DFT results

HfZrCSi (space group Pmn21) | DFT (PBEsol) | lowest q = 0 optical phonon frequency ν_opt (minus sign if imaginary): 82.60 cm-1
orthorhombic HfMo2NbN4 (space group #25) | PET-OMat-S (machine-learned potential) | lowest q = 0 optical phonon frequency ν_opt (minus sign if imaginary): 136.0 cm-1
rhombohedral Zn2Mg2SeTe3 (space group #160), +2% [11-20] uniaxial strain, lateral dimensions fixed | RS-DDH | theoretical lowest direct bandgap: 2.396 eV
orthorhombic Hf3ZrN4 (space group #47) | hybrid DFT (HSE06) | average DOS within approximately ±0.2 eV of the Fermi level: 0.252 states/eV per atom